First-principles data

[r²SCAN] CFe₂Zn in #160: plasma frequency = 4.11 eV, rms Fermi velocity = 4.67 ×10⁵ m/s, resistivity times mean free path = 15.2 ×10⁻¹⁶ Ω m², lowest plasma frequency = 3.81 eV, highest plasma frequency = 4.66 eV, resistivity times mean free path along best axis = 14.4 ×10⁻¹⁶ Ω m²
[r2SCAN+rVV10] O₃Sb₂ in #12: formation energy = -1.38 eV/atom; vs lab value: Sb4O6 (senarmontite, Fd-3m): formation enthalpy = -344.3 kcal/mol (298 K)